Relaxed structures from a DFT study of Ge on Si's site near the interface of SiO2 on Si0.75Ge0.25(110) strained to Si

They can include metastable forms and reference structures, such as a clean host or a free molecule. Learned potentials proposed many of the starting structures, and made any amorphous part.

A periodic cell (Ge25H6O73Si127, charge -2), relaxed in r2SCAN:
231
Lattice="10.8886 0 0 0 11.5491 0 -0.1192 0.8476 31.2664" pbc="T T T"
Si 1.479 0.329 0.633
Si 7.915 2.167 0.65
Si 1.501 4.11 0.578
Si 7.952 6.081 0.637
Si 2.854 6.046 0.702
Si 1.451 7.907 0.654
Si 2.716 9.888 0.709
Si 2.885 2.211 0.79
Si 6.665 4.14 0.845
Si 6.694 8.039 0.847
Si 8.056 9.937 0.813
Si 6.615 0.219 0.857
Si 10.878 0.302 2.505
Si 9.481 2.201 2.454
Si -0.001 4.118 2.458
Si 9.48 6.026 2.466
Ge 0.001 7.953 2.567
Si 9.524 9.925 2.618
Si 4.018 6.055 2.727
Si 3.975 9.907 2.693
Si 5.335 0.248 2.787
Si 4.034 2.181 2.793
Ge 5.387 4.124 2.819
Ge 5.383 8 2.8
Si 1.223 0.27 4.533
Si 8.158 2.187 4.467
Si 1.27 4.165 4.491
Si 8.191 6.045 4.505
Si 6.78 0.29 4.614
Ge 2.596 2.199 4.647
Si 2.654 6.046 4.617
Si 1.281 7.934 4.609
Ge 2.627 9.897 4.634
Ge 8.175 9.9 4.608
Si 6.855 4.125 4.662
Si 6.813 7.941 4.676
Si 10.848 0.241 6.508
Ge 9.47 2.176 6.487
Ge -0.02 4.159 6.503
Si 4.082 6.043 6.499
Si 9.486 6.088 6.464
Si 10.859 7.972 6.546
Si 5.456 0.253 6.562
Ge 4.078 2.214 6.588
Si 5.473 4.148 6.558
Si 5.428 7.97 6.573
Si 4.079 9.899 6.56
Si 9.513 9.888 6.584
Ge 8.121 6.064 8.425
Ge 1.345 0.274 8.467
Si 6.796 0.267 8.486
Si 2.707 2.225 8.532
Si 8.129 2.194 8.479
Si 1.336 4.107 8.473
Si 6.776 4.104 8.485
Ge 2.718 6.052 8.472
Si 1.34 8.007 8.466
Si 6.751 8.02 8.518
Si 2.742 9.881 8.495
Si 8.154 9.902 8.503
Si 9.505 2.191 10.39
Si 0.002 4.084 10.405
Si 4.091 6.097 10.433
Ge 9.567 6.071 10.398
Si 0.035 8.027 10.431
Si 4.048 9.87 10.447
Si 9.534 9.908 10.406
Si -0.017 11.828 10.437
Ge 5.419 11.82 10.44
Si 4.023 2.203 10.455
Ge 5.422 4.126 10.451
Si 5.439 7.995 10.474
Si 8.154 2.196 12.322
Si 1.337 4.112 12.342
Si 2.698 2.192 12.388
Si 6.8 4.103 12.398
Ge 2.696 6.073 12.356
Ge 8.153 6.061 12.38
Si 1.321 8.025 12.394
Si 6.755 7.996 12.421
Si 2.728 9.896 12.401
Ge 8.176 9.902 12.381
Si 1.366 11.81 12.351
Si 6.793 11.847 12.393
Si 4.084 2.183 14.3
Ge 9.553 2.225 14.256
Si 5.453 4.083 14.319
Si 0.034 4.163 14.287
Ge 4.128 6.077 14.325
Si 9.56 6.071 14.287
Si -0.01 7.993 14.333
Ge 0.044 11.782 14.35
Si 5.442 11.832 14.32
Si 5.45 8.047 14.386
Si 4.054 9.931 14.373
Si 9.507 9.877 14.369
Si 1.478 4.107 16.141
Si 6.777 4.1 16.244
Ge 8.12 6.062 16.188
Si 6.783 11.832 16.247
Si 2.797 2.176 16.254
Ge 8.235 2.2 16.282
Si 2.746 6.042 16.26
Ge 1.328 7.987 16.349
Si 8.114 9.919 16.264
Si 1.375 11.856 16.339
Si 6.734 8.026 16.378
Si 2.737 9.933 16.353
Si 9.552 5.949 18.048
Si 0.217 4.201 18.059
Si 4.135 2.183 18.195
Si 9.7 2.336 18.192
Si 5.466 4.11 18.196
Si 4.057 5.99 18.186
Si 9.443 9.977 18.175
Si 5.471 11.796 18.187
Si 5.324 7.938 18.329
Si 10.702 7.981 18.252
Si 4.04 9.958 18.329
Si 0.003 11.818 18.272
H 3.234 2.179 19.389
O 8.682 2.77 19.43
O 8.635 5.519 19.366
O 1.077 4.352 19.484
O 6.445 11.741 19.528
O 6.409 4.109 19.564
O 3.165 5.981 19.579
O 8.548 10.109 19.572
O 0.902 11.587 19.646
O 3.164 10.216 19.722
O 6.096 7.666 19.796
Si 7.98 4.146 19.924
Si 1.951 5.344 20.419
Si 7.429 10.863 20.45
Si 0.316 7.926 20.524
Si 1.836 10.624 20.555
O 1.061 6.556 21.018
O 1.108 9.259 21.022
H 9.892 7.955 21.2
Si 6.091 8.201 21.309
O 6.641 9.722 21.294
O 8.205 4.181 21.506
O 8.074 11.892 21.523
O 2.531 4.499 21.666
O 2.137 11.428 21.919
O 4.611 8.237 21.993
O 6.954 7.232 22.309
O 3.239 2.097 22.571
O 4.998 4.051 22.599
Si 3.41 3.7 22.724
Si 8.726 4.651 22.934
Si 7.667 0.826 23.007
O 6.63 2.055 23.008
O 9.174 6.215 23.011
Si 2.219 0.96 23.103
O 10.018 3.808 23.386
O 0.814 1.66 23.489
Si 8.078 7.313 23.487
Si 6.116 3.452 23.62
Si 4.421 8.334 23.597
O 8.378 8.91 23.658
O 8.994 1.161 23.849
O 6.906 11.178 23.755
O 7.414 4.389 23.873
O 3.168 9.258 23.984
Ge 10.261 2.282 24.174
O 4.102 6.856 24.204
O 2.946 4.036 24.253
O 5.783 8.922 24.267
Si 7.176 9.742 24.403
O 2.771 11.783 24.451
H 0.341 9.322 24.845
O 0.793 10.167 24.832
O 7.812 6.879 25.049
Si 2.401 10.29 24.969
O 5.356 3.288 25.055
Si 3.896 3.797 25.554
Si 3.587 6.698 25.737
O 1.984 6.961 25.83
O 10.208 2.557 25.892
O 7.572 9.978 25.951
O 10.273 7.182 26.113
O 9.069 4.904 26.341
O 3.981 5.235 26.304
Si 8.795 6.499 26.285
H 6.611 0.735 26.506
O 3.257 2.683 26.514
O 2.867 10.033 26.504
O 4.346 7.842 26.576
Si 0.79 7.053 26.917
Si 9.46 3.474 26.999
Si 6.747 10.915 27.003
O 5.305 10.256 27.206
Si 4.057 9.266 27.291
O 8.114 2.818 27.625
O 8.119 7.061 27.635
O 1.358 1.331 27.787
Si 2.637 2.298 27.946
O 0.861 5.78 27.878
O 1.003 8.334 27.862
O 10.438 3.638 28.278
O 7.479 10.904 28.439
O 9.859 12.05 28.556
O 2.163 3.658 28.691
O 9.682 9.449 28.7
O 3.725 1.499 28.84
Si 0.789 4.499 28.844
O 3.825 8.876 28.845
O 7.363 4.968 28.902
Si 7.428 3.369 28.995
Si 7.404 6.565 28.995
Si 0.534 12.145 28.966
O 5.902 2.86 29.059
O 5.894 7.153 29.066
Si 0.358 9.201 29.051
O 1.111 10.635 29.109
Si 8.929 10.83 29.1
Si 4.783 2.08 29.921
Si 4.745 7.989 29.858
O 8.277 2.922 30.307
O 8.296 6.996 30.285
O 0.667 1.352 30.388
O 0.572 4.915 30.382
O 0.492 8.517 30.501
O 3.765 6.98 30.657
O 8.848 10.909 30.701
O 5.509 0.922 30.775
H 3.527 10.755 30.822
O 3.969 3.067 30.904
O 5.504 9.007 30.851
H 5.582 5.031 30.983

A periodic cell (Ge25H6O73Si127, charge -1, net moment 1 μB), relaxed in r2SCAN:
231
Lattice="10.8886 0 0 0 11.5491 0 -0.1192 0.8476 31.2664" pbc="T T T"
Si 1.486 0.332 0.628
Si 7.922 2.168 0.644
Si 1.509 4.112 0.573
Si 7.958 6.086 0.635
Si 2.86 6.05 0.696
Si 1.456 7.909 0.653
Si 2.72 9.891 0.707
Si 2.892 2.212 0.786
Si 6.673 4.143 0.841
Si 6.7 8.043 0.843
Si 8.063 9.942 0.808
Si 6.621 0.222 0.856
Si -0.004 0.306 2.507
Si 9.488 2.205 2.456
Si 0.008 4.123 2.462
Si 9.487 6.03 2.465
Ge 0.008 7.956 2.568
Si 9.53 9.928 2.618
Si 4.024 6.057 2.723
Si 3.98 9.91 2.694
Si 5.341 0.25 2.786
Si 4.04 2.184 2.794
Ge 5.394 4.127 2.815
Ge 5.389 8.002 2.797
Si 1.231 0.271 4.538
Si 8.158 2.193 4.466
Si 1.278 4.164 4.492
Si 8.195 6.047 4.497
Si 6.783 0.291 4.615
Ge 2.604 2.201 4.649
Si 2.66 6.049 4.611
Si 1.29 7.941 4.608
Ge 2.636 9.901 4.635
Ge 8.181 9.904 4.605
Si 6.856 4.13 4.659
Si 6.819 7.947 4.673
Si 10.85 0.245 6.509
Ge 9.469 2.174 6.482
Ge -0.021 4.156 6.499
Si 4.082 6.045 6.501
Si 9.492 6.089 6.462
Si 10.861 7.976 6.547
Si 5.458 0.257 6.56
Ge 4.08 2.213 6.589
Si 5.472 4.148 6.556
Si 5.431 7.972 6.57
Si 4.082 9.901 6.56
Si 9.514 9.89 6.581
Ge 8.123 6.065 8.421
Ge 1.348 0.272 8.467
Si 6.796 0.267 8.485
Si 2.707 2.225 8.53
Si 8.129 2.193 8.471
Si 1.338 4.109 8.474
Si 6.777 4.104 8.486
Ge 2.72 6.053 8.472
Si 1.341 8.003 8.469
Si 6.751 8.015 8.518
Si 2.742 9.879 8.495
Si 8.152 9.901 8.499
Si 9.502 2.191 10.389
Si -0.002 4.086 10.404
Si 4.089 6.092 10.428
Ge 9.56 6.068 10.393
Si 0.029 8.024 10.429
Si 9.529 9.905 10.406
Si -0.023 11.825 10.435
Ge 5.416 11.818 10.439
Si 4.022 2.203 10.457
Ge 5.423 4.126 10.451
Si 5.437 7.992 10.473
Si 4.046 9.867 10.452
Si 8.149 2.195 12.319
Si 1.334 4.107 12.341
Si 2.694 2.19 12.388
Si 6.796 4.099 12.4
Ge 2.692 6.069 12.351
Ge 8.149 6.058 12.376
Si 1.319 8.022 12.396
Si 6.754 7.995 12.423
Si 2.723 9.898 12.403
Ge 8.174 9.901 12.38
Si 1.36 11.809 12.352
Si 6.79 11.842 12.392
Si 4.077 2.177 14.297
Ge 9.542 2.222 14.253
Si 5.445 4.077 14.32
Si 0.027 4.157 14.286
Ge 4.121 6.072 14.325
Si 9.552 6.067 14.29
Si -0.015 7.987 14.339
Ge 0.034 11.782 14.346
Si 5.438 11.83 14.315
Si 5.446 8.04 14.387
Si 4.051 9.926 14.371
Si 9.502 9.872 14.369
Si 1.471 4.103 16.142
Si 6.767 4.094 16.249
Ge 8.11 6.055 16.186
Si 6.778 11.829 16.244
Si 2.79 2.171 16.251
Ge 8.228 2.195 16.279
Si 2.741 6.038 16.256
Si 2.73 9.927 16.349
Si 8.106 9.914 16.262
Si 1.367 11.851 16.335
Ge 1.322 7.98 16.351
Si 6.726 8.019 16.377
Si 9.541 5.945 18.047
Si 0.21 4.197 18.063
Si 4.127 2.176 18.196
Si 9.69 2.331 18.194
Si 5.457 4.103 18.206
Si 4.051 5.985 18.187
Si 10.691 7.978 18.25
Si 9.433 9.974 18.177
Si 5.468 11.794 18.188
Si 5.317 7.932 18.337
Si 4.037 9.954 18.329
Si -0.005 11.814 18.273
H 3.215 2.169 19.381
O 8.669 2.767 19.423
O 8.617 5.516 19.355
O 1.071 4.344 19.483
O 6.446 11.74 19.521
O 6.399 4.103 19.57
O 3.143 5.985 19.566
O 8.539 10.105 19.569
O 0.9 11.583 19.639
O 3.155 10.212 19.711
O 6.093 7.664 19.796
Si 7.971 4.144 19.929
Si 1.943 5.338 20.422
Si 0.31 7.923 20.527
Si 7.424 10.862 20.453
Si 1.832 10.623 20.555
O 1.048 6.549 21.014
O 1.103 9.256 21.014
H 9.88 7.955 21.189
Si 6.088 8.199 21.314
O 6.631 9.722 21.289
O 8.215 4.182 21.504
O 8.072 11.893 21.519
O 2.534 4.498 21.662
O 2.136 11.429 21.912
O 4.607 8.232 21.992
O 6.956 7.233 22.308
O 3.24 2.096 22.566
O 4.999 4.053 22.596
Si 3.412 3.698 22.725
Si 8.729 4.654 22.936
Si 7.668 0.829 23.006
O 6.633 2.059 23.001
O 9.176 6.219 23.008
Si 2.219 0.961 23.102
O 10.021 3.811 23.388
O 0.814 1.661 23.481
Si 8.079 7.316 23.489
Si 6.117 3.453 23.619
Si 4.419 8.334 23.598
O 8.377 8.913 23.656
O 8.997 1.164 23.844
O 6.907 11.18 23.752
O 7.413 4.393 23.87
O 3.166 9.258 23.981
Ge 10.264 2.284 24.172
O 4.104 6.857 24.207
O 2.948 4.034 24.254
O 5.783 8.924 24.262
Si 7.174 9.745 24.402
O 2.769 11.782 24.448
O 0.791 10.168 24.831
H 0.336 9.324 24.878
Si 2.398 10.288 24.968
O 5.358 3.287 25.053
O 7.818 6.881 25.051
Si 3.899 3.798 25.554
Si 3.594 6.7 25.742
O 1.991 6.963 25.841
O 10.213 2.556 25.89
O 7.568 9.981 25.952
O 10.28 7.186 26.118
O 9.076 4.906 26.341
O 3.987 5.235 26.306
Si 8.803 6.501 26.285
H 6.614 0.742 26.51
O 3.261 2.687 26.519
O 2.865 10.031 26.503
O 4.356 7.844 26.578
Si 0.796 7.055 26.924
Si 9.466 3.475 26.995
Si 6.746 10.92 27.003
O 5.302 10.266 27.21
Si 4.06 9.27 27.289
O 8.12 2.821 27.625
O 8.128 7.061 27.637
O 1.363 1.333 27.794
Si 2.642 2.302 27.95
O 0.863 5.784 27.89
O 1.008 8.334 27.873
O 10.442 3.636 28.279
O 7.478 10.905 28.441
O 9.861 12.053 28.556
O 2.166 3.658 28.704
O 9.683 9.451 28.705
O 3.728 1.504 28.848
Si 0.79 4.498 28.846
O 3.83 8.878 28.846
O 7.373 4.97 28.917
Si 7.439 3.371 28.994
Si 7.415 6.568 28.996
Si 0.535 12.147 28.968
O 5.913 2.861 29.068
O 5.906 7.158 29.074
Si 0.358 9.204 29.056
O 1.111 10.638 29.122
Si 8.93 10.833 29.097
Si 4.791 2.083 29.922
Si 4.752 7.994 29.855
O 8.289 2.921 30.309
O 8.307 6.999 30.29
O 0.661 1.353 30.395
O 0.568 4.91 30.389
O 0.486 8.523 30.511
O 3.776 6.983 30.66
O 8.854 10.914 30.701
O 5.513 0.923 30.781
H 3.541 10.757 30.829
O 3.984 3.07 30.914
O 5.505 9.013 30.855
H 5.585 5.035 30.985

A periodic cell (Ge25H6O73Si127), relaxed in r2SCAN:
231
Lattice="10.8886 0 0 0 11.5491 0 -0.1192 0.8476 31.2664" pbc="T T T"
Si 1.496 0.339 0.62
Si 7.933 2.174 0.637
Si 1.519 4.118 0.566
Si 7.968 6.094 0.629
Si 1.466 7.916 0.646
Si 2.868 6.056 0.689
Si 2.728 9.898 0.699
Si 2.902 2.219 0.78
Si 6.686 4.149 0.835
Si 6.71 8.05 0.837
Si 8.073 9.949 0.8
Si 6.632 0.229 0.852
Si 0.007 0.314 2.504
Si 9.499 2.213 2.454
Si 0.02 4.133 2.461
Si 9.498 6.038 2.461
Ge 0.019 7.963 2.565
Si 9.542 9.936 2.614
Si 4.035 6.063 2.717
Si 3.99 9.917 2.689
Si 5.35 0.258 2.782
Si 4.051 2.192 2.79
Ge 5.406 4.135 2.809
Ge 5.4 8.01 2.792
Si 1.241 0.279 4.54
Si 8.164 2.202 4.463
Si 1.288 4.168 4.491
Si 8.204 6.053 4.489
Si 6.79 0.297 4.614
Ge 2.616 2.208 4.645
Si 2.67 6.056 4.603
Si 1.301 7.953 4.605
Ge 2.647 9.91 4.63
Ge 8.19 9.913 4.598
Si 6.861 4.138 4.655
Si 6.83 7.956 4.667
Si 10.855 0.251 6.506
Ge 9.47 2.175 6.477
Ge -0.017 4.156 6.493
Si 4.085 6.049 6.502
Si 9.5 6.093 6.46
Si -0.023 7.985 6.545
Si 5.462 0.263 6.555
Ge 4.08 2.213 6.588
Si 5.474 4.15 6.551
Si 5.438 7.977 6.565
Si 4.085 9.904 6.555
Si 9.516 9.896 6.575
Ge 8.128 6.065 8.417
Ge 1.349 0.27 8.467
Si 6.796 0.268 8.484
Si 2.706 2.223 8.527
Si 8.13 2.192 8.464
Si 1.339 4.11 8.476
Si 6.779 4.105 8.487
Ge 2.722 6.053 8.47
Si 1.342 7.998 8.471
Si 6.754 8.008 8.518
Si 2.742 9.877 8.492
Si 8.15 9.901 8.493
Si 9.494 2.188 10.39
Si -0.006 4.086 10.405
Si 4.082 6.085 10.425
Ge 9.549 6.062 10.391
Si 0.023 8.018 10.426
Si 9.519 9.9 10.409
Si -0.029 11.82 10.434
Ge 5.412 11.815 10.438
Si 4.018 2.201 10.46
Ge 5.422 4.124 10.452
Si 5.435 7.987 10.472
Si 4.041 9.863 10.458
Si 8.14 2.19 12.321
Si 1.327 4.098 12.346
Ge 2.685 6.062 12.349
Si 2.686 2.184 12.389
Si 6.788 4.091 12.405
Ge 8.141 6.05 12.377
Si 1.315 8.017 12.401
Si 6.751 7.989 12.428
Si 2.715 9.898 12.405
Ge 8.168 9.897 12.383
Si 1.35 11.803 12.355
Si 6.783 11.832 12.393
Si 4.063 2.166 14.299
Ge 9.526 2.212 14.256
Si 0.016 4.146 14.29
Si 5.434 4.067 14.324
Ge 4.108 6.062 14.328
Si 9.539 6.057 14.297
Si -0.022 7.976 14.347
Ge 0.023 11.777 14.346
Si 5.428 11.822 14.314
Si 5.437 8.028 14.389
Si 4.042 9.915 14.371
Si 9.494 9.861 14.371
Si 1.459 4.093 16.15
Ge 8.095 6.044 16.19
Si 6.769 11.821 16.244
Si 2.779 2.16 16.254
Ge 8.214 2.187 16.282
Si 6.751 4.084 16.259
Si 2.73 6.028 16.258
Si 8.096 9.904 16.264
Si 1.356 11.841 16.337
Ge 1.311 7.967 16.357
Si 6.714 8.008 16.38
Si 2.718 9.915 16.35
Si 0.199 4.189 18.073
Si 9.529 5.937 18.053
Si 4.114 2.166 18.202
Si 9.677 2.322 18.202
Si 5.442 4.095 18.219
Si 4.038 5.978 18.193
Si 9.421 9.966 18.183
Si 5.459 11.787 18.192
Si 5.307 7.923 18.346
Si 10.679 7.971 18.256
Si 4.029 9.946 18.332
Si -0.017 11.805 18.28
H 3.195 2.155 19.38
O 8.651 2.761 19.421
O 8.596 5.51 19.35
O 1.061 4.333 19.488
O 6.442 11.736 19.516
O 6.385 4.094 19.579
O 3.114 5.99 19.556
O 8.526 10.097 19.568
O 0.891 11.573 19.639
O 3.142 10.204 19.705
O 6.085 7.659 19.798
Si 7.958 4.138 19.938
Si 1.93 5.332 20.43
Si 0.3 7.918 20.538
Si 7.416 10.86 20.457
Si 1.825 10.618 20.561
O 1.029 6.538 21.019
O 1.099 9.248 21.016
H 9.864 7.957 21.184
Si 6.081 8.194 21.319
O 6.618 9.72 21.285
O 8.218 4.18 21.506
O 8.068 11.893 21.515
O 2.538 4.496 21.66
O 2.138 11.428 21.91
O 4.599 8.227 21.992
O 6.954 7.231 22.307
O 3.243 2.095 22.559
O 5.002 4.053 22.596
Si 3.416 3.696 22.727
Si 8.732 4.656 22.94
Si 7.67 0.831 23.006
O 6.64 2.064 22.997
O 9.176 6.221 23.003
Si 2.223 0.962 23.101
O 10.024 3.812 23.388
O 0.818 1.663 23.473
Si 8.079 7.317 23.489
Si 6.12 3.455 23.619
Si 4.415 8.335 23.6
O 8.373 8.915 23.65
O 6.907 11.183 23.749
O 9.004 1.162 23.837
O 7.415 4.398 23.87
O 3.16 9.257 23.98
Ge 10.269 2.283 24.17
O 4.106 6.857 24.209
O 2.951 4.03 24.254
O 5.78 8.928 24.257
Si 7.172 9.748 24.4
O 2.774 11.783 24.445
O 0.79 10.179 24.836
H 0.33 9.339 24.876
Si 2.398 10.291 24.969
O 5.362 3.286 25.053
O 7.824 6.884 25.051
Si 3.904 3.799 25.555
Si 3.601 6.701 25.745
O 1.999 6.966 25.845
O 10.219 2.555 25.888
O 7.567 9.982 25.95
O 10.288 7.191 26.119
O 9.085 4.909 26.338
O 3.993 5.236 26.307
Si 8.812 6.504 26.282
H 6.618 0.746 26.508
O 3.268 2.69 26.524
O 2.868 10.032 26.503
O 4.363 7.846 26.582
Si 0.803 7.06 26.926
Si 9.475 3.478 26.99
Si 6.748 10.925 27
O 5.305 10.271 27.214
Si 4.064 9.273 27.287
O 8.127 2.827 27.623
O 8.139 7.064 27.636
O 1.371 1.337 27.797
O 0.869 5.79 27.896
O 1.014 8.338 27.878
Si 2.648 2.307 27.952
O 10.449 3.637 28.277
O 7.482 10.911 28.44
O 9.866 12.059 28.553
O 2.172 3.66 28.713
O 9.687 9.455 28.705
Si 0.795 4.501 28.844
O 3.835 8.883 28.847
O 3.733 1.51 28.856
O 7.383 4.975 28.929
Si 7.45 3.375 28.991
Si 7.428 6.573 28.994
Si 0.539 12.152 28.966
O 5.925 2.864 29.071
O 5.92 7.166 29.08
Si 0.362 9.209 29.055
O 1.114 10.643 29.132
Si 8.935 10.839 29.09
Si 4.801 2.088 29.921
Si 4.761 8.002 29.851
O 8.301 2.924 30.308
O 8.32 7.006 30.29
O 0.661 1.359 30.397
O 0.57 4.91 30.391
O 0.486 8.53 30.515
O 3.79 6.987 30.662
O 8.863 10.923 30.698
O 5.52 0.928 30.785
H 3.556 10.764 30.827
O 4.002 3.078 30.921
O 5.508 9.02 30.859
H 5.592 5.042 30.986

A periodic cell (Ge25H6O73Si127), relaxed in HSE06:
231
Lattice="10.8886 0 0 0 11.5491 0 -0.1192 0.8476 31.2664" pbc="T T T"
Si 1.5 0.336 0.65
Si 1.519 4.114 0.581
Si 7.964 6.096 0.644
Si 7.932 2.18 0.665
Si 2.867 6.056 0.7
Si 1.468 7.916 0.665
Si 2.73 9.896 0.729
Si 2.902 2.218 0.804
Si 8.06 9.953 0.813
Si 6.626 0.237 0.874
Si 6.685 4.152 0.858
Si 6.704 8.049 0.853
Si 0.002 0.315 2.522
Si 9.498 2.215 2.476
Si 0.017 4.135 2.473
Si 9.493 6.037 2.474
Ge 0.014 7.963 2.579
Si 9.538 9.938 2.62
Si 4.03 6.063 2.73
Si 3.99 9.918 2.713
Si 5.347 0.258 2.802
Si 4.053 2.193 2.809
Ge 5.405 4.138 2.831
Ge 5.396 8.008 2.81
Si 8.162 2.203 4.476
Si 1.285 4.172 4.499
Si 8.204 6.054 4.5
Si 1.236 0.278 4.552
Si 6.789 0.298 4.627
Si 2.667 6.057 4.613
Si 1.299 7.952 4.618
Ge 2.643 9.911 4.649
Ge 8.189 9.913 4.606
Ge 2.61 2.209 4.657
Si 6.864 4.14 4.673
Si 6.83 7.954 4.681
Si 10.852 0.249 6.516
Ge 9.469 2.175 6.486
Ge -0.019 4.158 6.501
Si 4.085 6.049 6.507
Si 9.5 6.097 6.467
Si 5.462 0.263 6.565
Ge 4.08 2.214 6.596
Si 5.473 4.152 6.56
Si -0.024 7.986 6.554
Si 5.437 7.977 6.575
Si 4.087 9.904 6.568
Si 9.516 9.895 6.583
Ge 8.126 6.066 8.421
Ge 1.35 0.269 8.472
Si 6.797 0.268 8.489
Si 2.705 2.224 8.533
Si 8.128 2.192 8.471
Si 1.339 4.109 8.482
Si 6.778 4.104 8.493
Ge 2.721 6.054 8.473
Si 1.342 8.001 8.475
Si 6.752 8.011 8.525
Si 2.743 9.876 8.499
Si 8.149 9.901 8.497
Si 9.494 2.187 10.391
Si -0.007 4.084 10.406
Si 4.083 6.088 10.426
Ge 9.551 6.063 10.391
Si 0.024 8.023 10.426
Si 9.518 9.9 10.409
Si -0.031 11.82 10.435
Ge 5.409 11.814 10.44
Si 4.015 2.201 10.462
Ge 5.42 4.124 10.455
Si 5.435 7.988 10.476
Si 4.041 9.861 10.462
Si 8.14 2.19 12.317
Si 1.327 4.097 12.343
Ge 2.682 6.064 12.347
Si 2.683 2.183 12.387
Si 6.789 4.09 12.403
Ge 8.141 6.051 12.375
Si 1.314 8.021 12.398
Si 6.75 7.99 12.429
Si 2.715 9.898 12.405
Ge 8.168 9.896 12.381
Si 1.351 11.801 12.351
Si 6.783 11.834 12.393
Ge 9.531 2.212 14.247
Si 4.063 2.164 14.289
Si 0.019 4.148 14.285
Si 5.431 4.064 14.315
Ge 4.11 6.063 14.324
Si 9.543 6.058 14.291
Si -0.02 7.976 14.342
Ge 0.024 11.774 14.339
Si 5.427 11.821 14.309
Si 5.437 8.031 14.388
Si 4.042 9.915 14.367
Si 9.494 9.858 14.368
Si 1.466 4.091 16.139
Si 2.783 2.159 16.241
Si 6.755 4.081 16.239
Ge 8.092 6.047 16.177
Si 6.77 11.819 16.235
Ge 8.216 2.185 16.271
Si 2.732 6.028 16.254
Si 2.717 9.915 16.342
Si 8.093 9.903 16.256
Si 1.362 11.841 16.325
Ge 1.309 7.966 16.352
Si 6.71 8.01 16.379
Si 9.53 5.933 18.037
Si 0.204 4.191 18.06
Si 4.123 2.165 18.182
Si 9.685 2.324 18.185
Si 5.453 4.089 18.196
Si 4.047 5.968 18.184
Si 10.669 7.971 18.244
Si 9.42 9.972 18.172
Si 5.459 11.783 18.179
Si 5.299 7.923 18.345
Si 4.023 9.948 18.323
Si -0.013 11.807 18.262
O 8.604 5.499 19.332
H 3.208 2.16 19.36
O 8.669 2.758 19.41
O 6.4 4.08 19.548
O 1.062 4.336 19.473
O 3.135 5.955 19.55
O 6.432 11.722 19.504
O 8.533 10.116 19.557
O 0.89 11.579 19.619
O 3.141 10.225 19.692
O 6.071 7.664 19.797
Si 7.968 4.129 19.919
Si 1.936 5.324 20.417
Si 7.414 10.86 20.447
Si 0.307 7.917 20.52
Si 1.82 10.626 20.544
O 1.049 6.545 20.989
O 1.102 9.25 20.981
H 9.881 7.948 21.185
Si 6.085 8.194 21.319
O 6.63 9.713 21.272
O 8.217 4.175 21.487
O 8.05 11.897 21.507
O 2.52 4.492 21.659
O 2.107 11.428 21.901
O 4.609 8.232 21.999
O 6.957 7.234 22.306
O 3.202 2.09 22.547
O 4.978 4.027 22.586
Si 3.393 3.685 22.722
Si 8.713 4.647 22.926
Si 7.656 0.82 23.002
O 6.625 2.05 23.004
O 9.163 6.208 22.995
Si 2.193 0.955 23.096
O 9.989 3.795 23.39
O 0.792 1.649 23.486
Si 8.078 7.307 23.491
Si 6.1 3.444 23.61
Si 4.423 8.335 23.605
O 8.377 8.902 23.653
O 6.901 11.164 23.736
O 8.986 1.151 23.832
O 7.387 4.397 23.841
O 3.18 9.269 23.982
Ge 10.243 2.272 24.175
O 4.09 6.865 24.212
O 2.94 4.018 24.251
O 5.793 8.91 24.263
Si 7.178 9.738 24.397
O 2.76 11.782 24.434
O 0.806 10.157 24.847
H 0.357 9.314 24.887
O 5.35 3.283 25.046
Si 2.411 10.292 24.971
O 7.837 6.875 25.055
Si 3.895 3.796 25.549
Si 3.592 6.7 25.747
O 10.187 2.551 25.889
O 1.992 6.962 25.864
O 7.577 9.989 25.939
O 10.287 7.174 26.146
O 3.987 5.233 26.293
Si 8.809 6.497 26.296
O 9.07 4.902 26.352
H 6.608 0.742 26.5
O 3.263 2.693 26.526
O 2.895 10.038 26.5
O 4.357 7.837 26.587
Si 0.802 7.061 26.949
Si 9.47 3.477 27.003
Si 6.758 10.923 26.993
O 5.328 10.251 27.22
Si 4.079 9.267 27.289
O 8.129 7.055 27.646
O 8.134 2.83 27.659
O 1.386 1.336 27.827
O 0.879 5.807 27.933
O 1.008 8.347 27.888
Si 2.657 2.314 27.96
O 10.462 3.648 28.27
O 7.505 10.922 28.423
O 9.884 12.059 28.583
O 2.178 3.668 28.711
O 9.695 9.462 28.733
O 3.851 8.88 28.849
O 3.753 1.531 28.859
Si 0.803 4.503 28.855
Si 7.46 3.382 29.025
O 7.39 4.978 28.956
Si 7.427 6.574 29.011
Si 0.555 12.149 28.993
O 5.937 2.876 29.111
O 5.919 7.159 29.099
Si 0.368 9.213 29.073
Si 8.941 10.846 29.102
O 1.126 10.642 29.152
Si 4.803 2.102 29.942
Si 4.763 7.999 29.862
O 8.308 2.938 30.342
O 8.314 7.009 30.308
O 0.677 1.347 30.424
O 0.58 4.892 30.406
O 0.499 8.536 30.531
O 3.784 6.995 30.674
O 8.833 10.928 30.705
O 5.513 0.942 30.811
O 3.99 3.08 30.938
O 5.509 9.011 30.873
H 3.561 10.764 30.861
H 5.588 5.038 31.011
